Computed values

Crystal & Space group & System & Method & Remark & Result & lab value \\
\hline
WReSe4 & P21/m & pressure: 6 GPa & r2SCAN+rVV10 & - & DOS near EF (about ±0.4 eV) 0.282 states/eV per atom & - \\
SrIn2Al2 & Imm2 & - & PBE+D3 & - & DOS near EF (about ±0.2 eV) 0.263 states/eV per atom & - \\
normal spinel Mg2SnO4 & - & pressure: 5 GPa & HSE03 & - & theoretical band gap Eg 3.60 eV & - \\
Pb5S3Se2 & R-3m & +3% biaxial strain in the (0001) plane & PBEsol & - & lattice parameter a 4.353 angstrom; unit-cell parameter c 49.98 angstrom; crystallographic density Dx 7.838 g cm⁻³; average nearest-neighbor distance 3.007 angstrom; shortest Se nearest-neighbour distance 3.059 angstrom; maximum distance from Se to its first-shell neighbors 3.062 angstrom & - \\
InGa2As3 & P63mc & - & LDA & - & formation enthalpy -0.25 eV atom⁻¹ & - \\
RuNi & P4/mmm & shear strain of +3% between the [001] and [100] directions & PET-OMAD-S (machine-learned potential) & - & frequency of the lowest Γ-point optical mode (negative values denote imaginary frequencies) 187.1 cm⁻¹ & - \\
ordered W0.25Mo0.75SSe & Pm & ε_biax = -1% in the (001) plane & GFN1-xTB (tight binding) & doubtful: it relaxed to a cell whose proportions differ from the given one's by over 8% & directionally averaged hole effective mass (harmonic mean) 0.984 m_e; energy relative to the unstrained structure 2.129 meV atom⁻¹; average in-plane normal stress (+ tensile, − compressive) -1.850 GPa & - \\
ordered PbHf0.8Zr0.2O3 & Cmm2 & under biaxial strain of +2% in the (001) plane, other dimensions fixed & PBE & - & average in-plane normal stress (+ tensile, − compressive) 5.392 GPa & - \\
Ti2InC MAX phase & - & uniaxial strain ε = +1.5% along [11-20] & PBEsol & - & theoretical band gap Eg 0.00 eV & unstrained Ti2InC (P63/mmc): band gap 0 eV (a metal, no gap) \\
Fe2CoCu & P2/m & under biaxial strain of +3.6% in the (001) plane, other dimensions fixed & PBE & - & average nearest-neighbor distance 2.566 angstrom; shortest Fe nearest-neighbour distance 2.566 angstrom; maximum distance from Fe to its first-shell neighbors 2.636 angstrom & - \\
PbSn & Pm-3m & - & PBEsol & - & average volume per atom 28.2 Å3/atom & - \\
ordered Ba0.5Sr0.5ZrO3 & Pmm2 & uniaxial strain ε = +1.2% along [001] & LDA & - & average volume per atom 14.2 Å3/atom & - \\
IrPtNi6Si8 & Pm & ε_biax = -1.2% in the (001) plane & PBEsol & - & average volume per atom 12.4 Å3/atom & - \\
ordered Ge0.125Si0.875 & Amm2 & uniaxial strain ε = +0.5% along [001] & GFN1-xTB (tight binding) & without LO-TO splitting & highest Γ-point phonon frequency 441 cm⁻¹ & - \\
ZrSn2S6 & - & sheet, -1% biaxial strain in its plane & HSE06@PBE & - & EA 5.34 eV & - \\
Li2SbNbO6 & R3 & - & revPBE & - & average volume per atom 11.2 Å3/atom & - \\